We ran mTASK on a (100) film of In4RbI5 (parent-cubic {310} orientation, thickness of about 11 Å, with replacement of the outermost indium by thallium) (remark: doubtful: the run may have ended in a false, metastable or unconverged electronic or spin state) and found that its electron affinity is 0.95 eV.
When a (110)-oriented surface of InCsBr3 (Fm-3m, cubic) (d_slab = 16.1 Å) is calculated with r2SCAN+rVV10, the electron affinity is 4.29 eV.
When a (100)-oriented surface of beta-silyl rubidium (d_slab = 13.8 Å) is calculated with PBEsol, the electron affinity is 2.22 eV.
We ran r2SCAN+D4 on a (11-20)-oriented surface of AuCa2O2Br (R-3m, rhombohedral) (d_slab = 5.7 Å) and found that its electron affinity is 1.83 eV.
We ran mTASK on the point defect Se_Te× (site 4 of 6) in a sheet of Bi5SbSe3Te6 (30-atom supercell) (remark: doubtful) and found that its electron affinity is 4.12 eV.
We ran PBEsol+D3(BJ) on a (11-20) film of ordered Cs0.8K0.2H (around 9 Å in thickness, indices relative to the ordered structure's axes, outermost Cs exchanged for Tl) and found that its electron affinity is 1.91 eV.
We ran HISS on the (001) surface of CuCo2As2O8 (P-1) (6.2 Å film) and found that its electron affinity is 4.96 eV.
We ran HISS on a (110)-oriented surface of Rb3BAs2 (C2/c, monoclinic) (d_slab = 19.5 Å) and found that its electron affinity is 1.25 eV.
When a (11-20)-oriented surface of CoLaPoO6 (P312, trigonal) (d_slab = 5.2 Å) is calculated with vdW-DF2, the electron affinity is 5.68 eV.
We ran PBEsol on the (010) surface of InGa2Al2Sb5 (Cm) (4.4 Å film) and found that its electron affinity is 3.80 eV.
We ran LDA on a (11-20)-oriented surface of Zn2BeSeTe2 (P3m1, trigonal) (d_slab = 4.1 Å) and found that its electron affinity is 3.07 eV.
We ran HSE06 on a (010) film of MgCdS2 (about 13 Å thick) and found that its electron affinity is 3.60 eV.
When a (010)-oriented surface of Li2KAs (Pmmn, orthorhombic) (d_slab = 9.9 Å) is calculated with PBEsol+D3(BJ), the electron affinity is 2.15 eV.
When the (11-20) surface of Lu2Te3 (R-3) (3.7 Å film) is calculated with r2SCAN, the electron affinity is 3.83 eV.
We ran HSE06 on a (010)-oriented surface of In2TeMoO8 (Cmmm, orthorhombic) (d_slab = 10.4 Å) and found that its electron affinity is 5.29 eV.
We ran r2SCAN on a neutral Sn vacancy in a sheet of PdSnSe4 (36-atom cell) and found that its electron affinity is 5.19 eV.